DFT results

With r2SCAN+rVV10, we obtain for the band of the Mo-O stretch of O bonded to Mo (one mode per cell) at the reacting site before the step O-MoOCl3* + NH3 → O-MoOCl2(NH2)* + HCl (earlier: MoOCl4 binds at O-H and loses Cl as HCl) on α-cristobalite SiO2(101) surface with 4.9 single silanol groups per nm² (1.6 nm² supercell) a mean internuclear distance r of the bonds taking part in the stretch of 1.652 Å and a Cartesian harmonic force constant k coupling the two atoms along their bond of 55.6 eV/Å².